Simulation summary

hexagonal TiGaP (P-62m) / DFT-PBEsol / average DOS within approximately ±0.2 eV of the Fermi level 0.703 states/eV per atom